Computed values

crystal, case, method, remark, result
clean m-HfO2(001), "O atom (bonded to Ru, and to O and Hf of the surface) of intact adsorbed RuO4, 0.95 nm⁻² coverage", r2SCAN ΔSCF on r2SCAN+rVV10 geometries, "not checked against measurements; the surface is metastable, as it has a lower form; a bond of the surface opens; less sure, as electrons probably drifted into a level that the hole pulls down", "chemical shift ΔEb of the oxygen 1s binding energy relative to oxygen bonded to ruthenium in RuO4 vapour -0.20 eV; O 1s core-level shift minus its initial-state part, relative to O bonded to Ru in gas-phase RuO4 -1.46 eV"
near-interface V_O–H defect in the o-Hf0.5Zr0.5O2(100)/a-Al2O3 stack, 0.7 angstroms inside the Al2O3 (amorphous) from interface 1, HSE06, one site in one model; the passivant doesn't stay bonded at the defect; this method missed its lab check, "isotropic HFCC (177Hf) of the atom with the largest spin population, charge state +2 141.9 MHz"
Si3N4 on (001)-oriented Si, Si atom (bonded to 1 H at 1.56 Å and 3 Si at 2.30 to 2.37 Å; bonded to the added H; 2.7 Å into the Si from the interface) at interstitial H (charge +1; 2.2 Å into the Si from the interface) in a stack, HSE06 ΔSCF, atoms' shifts narrowly missed their lab check; one small model of the interface; the frozen core made Si's shifts 12% too large in test molecules, Si 2p binding energy shift with respect to the same atom without the defect 1.05 eV
"(Sc, V) co-doped monoclinic HfO2 (P21/c) with 9.38% Sc and 9.38% V on the cation sites", "zero stress, one Hf26Sc3V3O64 special quasirandom structure (SQS)", r2SCAN, not checked against measurements, "min(apc, bpc, cpc) 5.085 Å; middle pseudocubic lattice parameter 5.120 Å; longest pseudocubic lattice parameter 5.323 Å"
ZrF4 in the amorphous phase, "reaction ZrBr3* + F* + SiBr4(g) → ZrBr4* + SiFBr3(g) at a top Zr atom (originally bonded to 6 F), 1.39 nm² surface cell", RPBE//r2SCAN+rVV10, not checked against measurements; a state may be metastable; one site of one small amorphous model, reaction energy ΔE for taking up the ligand 1.26 eV
"Si(100)-2×1 surface saturated with H–Si–Si–OH dimers, all oriented the same way within a row", "S atom (in Cl2S, which has no bond to the surface; bonded to 2 Cl) of reacted SOCl2 (split into Cl2S (with no bond to the surface) and O (on Si)), 0.85 nm⁻² coverage", PBEsol ΔSCF on r2SCAN+rVV10 geometries, "its lab check passed, but had no case like this; the surface is metastable, as it has a lower form; other products may be lower; less sure, as electrons probably drifted into a level that the hole pulls down; a charge-transfer final state, so the main line may lie higher", "EB(S 2p3/2) (adsorbate-free surface E_vac = 0, calibrated to one experimental line) 168.71 eV"
"loss of one Cl atom from adsorbed Ti(CH3)Cl2 to the N/Ti-terminated TiN(100) surface, leaving Ti(CH3)Cl* and Cl*", -, optB88-vdW//rev-vdW-DF2, the same calculation in rev-vdW-DF2 missed its lab check, activation energy from the adsorbed reactant 0.95 eV
amorphous In-Zn oxide (In:Zn = 2:1), "O atom (neighbours Zn at 2.07 Å (which has 4 O), In at 2.12 Å (5 O), In at 2.14 Å (6 O), In at 2.15 Å (5 O)), defect-free, quenched sample 4, 1 eV broadening, energy scale calibrated to ZnO's measured peak", r2SCAN with a full core hole, not checked against measurements; a learned potential made the glass, "O K-edge absorption cross section at the 1st of 2 peaks 0.87 Mb; O K-edge XANES peak height (absolute cross section, 2nd of 2 peaks) 0.87 Mb"